According to DFT (r2SCAN), the (10-10) surface of Mg3Ir2PdIn3 [P-62m] (6.6 Å film) has a γ_surf of 1.4 J/m². According to DFT (r2SCAN), the (010) surface plane of orthorhombic Nb-Ni compound Nb₅Ni [Cmmm] (13.2 Å thick layer) has a γ_surf of 2.5 J/m². According to MACE-MPA-0 (machine-learned potential), the (0001) surface plane of rhombohedral MgMn₂F₆ (magnesium manganese fluoride) [R3̄] (5.1 Å thick layer) has a γ_surf of 0.1 J/m². At the DFT (r2SCAN) level, the (010) surface plane of orthorhombic Co₆Ga₅Ge (cobalt gallium germanide) [Cmmm] (12.1 Å thick layer) (remark: doubtful) shows a γ_surf of 1.5 J/m². According to DFT-PBEsol, the (100) surface plane of orthorhombic Ti-Al compound Ti₄Al [Imma] (8.8 Å thick layer) has a γ_surf of 2.1 J/m². According to r2SCAN+SOC, the (100) surface of LaRuPdSi2 [I-4m2] (10.3 Å film) (remark: doubtful: it includes the strain energy of another functional's geometry) has a γ_surf of 1.6 J/m². At the PET-OMat-S (machine-learned potential) level, the (101) surface of L10 VIr [P4/mmm] (8.7 Å film) shows a γ_surf of 2.3 J/m². According to DFT-PBEsol, the (001) surface plane of tetragonal Ba₂HfO₄ (barium hafnium oxide) [I4/mmm] (20.0 Å thick layer) has a γ_surf of 0.6 J/m².